First-principles data

DFT (PBE) run on HfSiSe(1 0 0) slab (No. 129), 3.6 Å thick finished: E_surf = 1.24 J/m²